First-principles data

Compound	Case	Theory	Remark	Bonded Cl–Ta distance [Å]	Height h above the top non-H atom of the adsorbate-free slab [Å]
adsorbate-free W(110)	Cl atom (bonded to Ta) of intact adsorbed TaCl5, surface concentration Γ = 0.88 nm⁻²	r2SCAN+rVV10	partly dissociated, with a bond stretched by over 18%; at best metastable, as a reacted form is lower	2.33	4.4